Simulation summary

GGA-PBEsol gives cubic RuRhAgTi (F-43m, cubic) an E_f of -0.07 eV atom⁻¹.

PET-OMAD-S (machine-learned potential) predicts that rhombohedral Sc2TiB6 (R-3m, rhombohedral) has an E_f of -0.97 eV atom⁻¹.